First-principles data

* cubic NbC (Fm-3m), Ta substituting for Nb, chemical potentials bounded by the elemental phases or spontaneous vacancy formation, competing compounds not considered: r2SCAN meta-GGA (remark: not checked against measurements) solution energy of Ta under Nb-rich conditions, relative to bulk Ta -1.45 eV, solution energy of Ta under C-rich conditions, relative to bulk Ta -1.51 eV
* aluminum interstitial in amorphous HfAl2O5, charge state +3, EF at midgap, averaged over the lowest-energy site of each cell: r2SCAN+rVV10 on r2SCAN geometries (remark: not checked against measurements; a learned potential made the glass; the glass settled further in some cells) solution energy relative to bulk Al -3.45 eV, solution energy (atomic Al reference) -7.19 eV
* W2C (P-31m), Ge on W's site, rich limits set by the pure elements or spontaneous vacancies, ignoring other compounds: r2SCAN meta-GGA (remark: not checked against measurements) solution energy of Ge under W-rich conditions, relative to bulk Ge 3.05 eV, solution energy of Ge under C-rich conditions, relative to bulk Ge 3.01 eV
* tetragonal Ti2CN (I41/amd), Sn substituting for C, chemically ordered alloy: optB86b-vdW on r2SCAN geometries (remark: not checked against measurements) solution energy of Sn relative to bulk Sn and diamond 8.45 eV
* WN (Pm-3m), K on W's site, rich limits set by the pure elements or spontaneous vacancies, ignoring other compounds: PBEsol on r2SCAN geometries (remark: not checked against measurements) solution energy of K under W-rich conditions, relative to bulk K 7.69 eV, solution energy of K under N-rich conditions, relative to bulk K 6.60 eV
* hexagonal AlTa2C (P63/mmc), Pt substituting for Al: optB86b-vdW on r2SCAN geometries (remark: not checked against measurements) heat of solution of platinum (references: bulk Pt and bulk Al) -0.26 eV
* cubic ZrC (Fm-3m), Cr substituting for Zr: r2SCAN meta-GGA (remark: not checked against measurements) heat of solution of chromium (references: bulk Cr and bulk Zr) 3.57 eV
* hexagonal HfB2 (P6/mmm), N interstitial, minimum-energy position, CN = 2 (N–B), via dissociation of NH3 into dissolved N and free H2: PBEsol on rescaled r2SCAN geometries (remark: not checked against measurements) heat of solution without zero-point correction 4.73 eV, energy of solution corrected for zero-point vibrations using r2SCAN frequencies 4.34 eV
* orthorhombic ZrSi2 (Cmcm), Cl bound to the Si vacancy, most stable of the nonequivalent Si vacancy sites, Cl with 10 Si and 4 Zr neighbors, including vacancy formation, Cl uptake from HCl with H2 evolution, Si chemical potential set by pure Si: PBEsol on rescaled r2SCAN geometries (remark: not checked against measurements) heat of solution without zero-point correction 2.28 eV, energy of solution corrected for zero-point vibrations using r2SCAN frequencies 2.26 eV
* hexagonal TaSi2 (P6222), Sc substituting for Si, chemical potentials bounded by the elemental phases or spontaneous vacancy formation, competing compounds not considered: RPBE on r2SCAN geometries (remark: not checked against measurements) solution energy of Sc under Ta-rich conditions, relative to bulk Sc 0.65 eV, solution energy of Sc under Si-rich conditions, relative to bulk Sc 1.32 eV
* hexagonal NbSi2 (P6222), Ti substituting for Si: RPBE on r2SCAN geometries (remark: not checked against measurements) heat of solution of titanium (references: bulk Ti and bulk Si) 0.98 eV
* amorphous WO3, one N2 molecule, at one cell's lowest site, centred 3.02 Å from the nearest atom of the undisturbed glass, closest contact N to W 2.62 Å: r2SCAN+rVV10 (remark: not checked against measurements; a learned potential made the glass; its cells are open ones, with large voids) solution energy (relative to the free gas, negative if bound) -0.40 eV, change in zero-point energy on dissolution 0.04 eV
* cubic AlIr (Pm-3m), vanadium substituting for Ir: RPBE on r2SCAN geometries (remark: not checked against measurements) heat of solution of vanadium (references: bulk V and bulk Ir) 1.17 eV
* hexagonal VSi2 (P6222), N bound to the V vacancy, N coordinated by 4 Si, vacancy formation energy included, N referenced to N2 gas and removed V to elemental V: RPBE on rescaled r2SCAN geometries (remark: not checked against measurements) heat of solution without zero-point correction 4.39 eV, energy of solution corrected for zero-point vibrations using r2SCAN frequencies 4.40 eV
* rhodium interstitial in amorphous As2Se3, q = 0, average of the lowest-energy sites of the cells: PBEsol on r2SCAN geometries (remark: not checked against measurements; a learned potential made the glass; the guest binds to a flaw of the glass in some cells) solution energy relative to bulk Rh -0.49 eV, solution energy (atomic Rh reference) -7.17 eV
* orthorhombic TiSi2 (Cmcm), Mg substituting for Ti: RPBE on r2SCAN geometries (remark: not checked against measurements) heat of solution of magnesium (references: bulk Mg and bulk Ti) 2.77 eV
* IrO2 (P42/mnm), Pd on Ir's site: RPBE on r2SCAN geometries (remark: not checked against measurements) heat of solution of palladium (references: bulk Pd and bulk Ir) 1.30 eV
* tetragonal WSi2 (I4/mmm), Nb substituting for Si, chemical potentials bounded by the elemental phases or spontaneous vacancy formation, competing compounds not considered: PBEsol on r2SCAN geometries (remark: not checked against measurements; may not be converged with the cell's size) solution energy of Nb under W-rich conditions, relative to bulk Nb 2.26 eV, solution energy of Nb under Si-rich conditions, relative to bulk Nb 2.93 eV
* an extra Ti atom in amorphous SiOₓ with x = 1.5, charge +2, Fermi level at mid-gap, mean over cells' lowest sites: PBEsol on r2SCAN geometries (remark: not checked against measurements; the glass is a bond-switching model; the glass settled further in some cells) solution energy relative to bulk Ti 3.21 eV, solution energy (atomic Ti reference) -2.61 eV
* tetragonal Ta4N5 (I4/m), Ge substituting for Ta: optB86b-vdW on r2SCAN geometries (remark: not checked against measurements) heat of solution of germanium (references: bulk Ge and bulk Ta) 4.61 eV
* cubic AlRh (Pm-3m), I bound to the Rh vacancy, I neighboring 8 Al and 6 Rh, vacancy creation included, reference states: I2(g) for added I, elemental rhodium for removed Rh: r2SCAN+rVV10 on rescaled r2SCAN geometries (remark: not checked against measurements) heat of solution without zero-point correction 7.89 eV, energy of solution corrected for zero-point vibrations using r2SCAN frequencies 7.90 eV
* hexagonal MoP (P-6m2), Ti substituting for Mo: PBEsol on r2SCAN geometries (remark: not checked against measurements) heat of solution of titanium (references: bulk Ti and bulk Mo) -0.92 eV
* Nb (Im-3m), Mn on Nb's site: r2SCAN meta-GGA (remark: not checked against measurements) solution energy of Mn relative to bulk Mn 0.13 eV
* iridium interstitial in amorphous MgSiO3, charge state +1, EF at midgap, averaged over the lowest-energy site of each cell: r2SCAN meta-GGA (remark: not checked against measurements; a learned potential made the glass; the glass settled further in some cells) solution energy relative to bulk Ir 4.17 eV, solution energy (atomic Ir reference) -2.94 eV
* orthorhombic MoN (Pnma), Zn substituting for N, chemical potentials bounded by the elemental phases or spontaneous vacancy formation, competing compounds not considered: optB86b-vdW on r2SCAN geometries (remark: not checked against measurements; the perfect host can distort, which makes this less sure) solution energy of Zn under Mo-rich conditions, relative to bulk Zn 4.08 eV, solution energy of Zn under N-rich conditions, relative to bulk Zn 5.15 eV
* cubic TiRu (Pm-3m), Li substituting for Ti, chemical potentials bounded by the elemental phases or spontaneous vacancy formation, competing compounds not considered: optB86b-vdW on r2SCAN geometries (remark: not checked against measurements; may not be converged with the cell's size) solution energy of Li under Ru-rich conditions, relative to bulk Li -0.15 eV, solution energy of Li under Ti-rich conditions, relative to bulk Li 1.38 eV
* cubic Al2Pt (Fm-3m), Co substituting for Al: optB86b-vdW on r2SCAN geometries (remark: not checked against measurements) heat of solution of cobalt (references: bulk Co and bulk Al) 1.79 eV
* Ta2N (P-31m), Os on N's site, the lowest of the inequivalent sites: RPBE on r2SCAN geometries (remark: not checked against measurements) E_sol(Os) vs. bulk Os and N2 7.15 eV
* an extra Sn atom in amorphous TaB2, relaxed from the largest voids, mean over sites: RPBE on r2SCAN geometries (remark: not checked against measurements; a learned potential made the glass) solution energy relative to bulk Sn 3.75 eV
* orthorhombic NiSi (Pnma), Os substituting for Ni, chemical potentials bounded by the elemental phases or spontaneous vacancy formation, competing compounds not considered: PBEsol on r2SCAN geometries (remark: not checked against measurements) solution energy of Os under Ni-rich conditions, relative to bulk Os 0.63 eV, solution energy of Os under Si-rich conditions, relative to bulk Os -0.55 eV
* cubic Ni3Si (Pm-3m), Ar bound to the Ni vacancy, Ar (neighbours: 11 Ni, 1 Si), one Si shifted to an Ni site, energy incl. vacancy formation, Ar referenced to gaseous Ar, removed Ni to the pure element: r2SCAN meta-GGA (remark: not checked against measurements) heat of solution without zero-point correction 8.74 eV, dissolution energy including zero-point vibrational energy 8.78 eV
* hexagonal MoC (P-6m2), Cd interstitial: optB86b-vdW on r2SCAN geometries (remark: not checked against measurements; it pushes an atom of C off its site) solution energy of Cd relative to bulk Cd 11.92 eV